Simulation summary

1. Zn2Sn3O8 [C2/m, no. 12]: DFT-r2SCAN lattice thermal conductivity along a at 300 K by the Boltzmann equation in r2SCAN 11.93 W/(m K), lattice thermal conductivity along b at 300 K by the Boltzmann equation in r2SCAN 21.58 W/(m K), lattice thermal conductivity along c at 300 K by the Boltzmann equation in r2SCAN 24.00 W/(m K), free path beyond which half of the heat is carried at 300 K by the Boltzmann equation in r2SCAN 163.1 nm, mean lattice thermal conductivity with one isotope of each element at 300 K by the Boltzmann equation in r2SCAN 19.14 W/(m K), share of the heat-carrying phonons' scattering that is by four-phonon collisions at 300 K by the Boltzmann equation in r2SCAN 5.2 %
2. hexagonal Sb2Te [P-3m1, no. 164]: Meep, on r2SCAN+D4 wire-grid extinction ratio at 193 nm 8.9 dB, wire-grid transmittance at 193 nm 22 %
3. Bi2Al4O9 [Pbam, no. 55]: DFT-HSE06 electronic permittivity 3.77, lowest optical vibration at Γ 62 cm⁻¹, highest vibration at Γ, with the longitudinal shift 957 cm⁻¹
4. SrMg3GeN4 [Cm, no. 8]: DFT-r2SCAN electronic permittivity by r2SCAN 5.20
5. CaLa2C [P-3m1], (10-12) surface: DFT-r2SCAN surface energy 0.6 J/m²
6. Zn4Se3S [R3m, no. 160]: derived from AMSET without the carriers' screening of phonons (r2SCAN's bands fitted to HSE06's, with spin-orbit coupling), and from the phonons' Boltzmann equation (r2SCAN+rVV10) peak figure of merit with holes at 600 K for the lattice scaled from 300 K 0.046
7. GeAs4O12 [Pbcn, no. 60]: HSE06, on the structure from r2SCAN, of the electrons alone, at long wavelengths birefringence in HSE06 0.082, refractive index in HSE06 1.760
8. Pb2SnO4 [P4_2/mbc, no. 135]: r2SCAN+rVV10 theoretical band gap 2.7 eV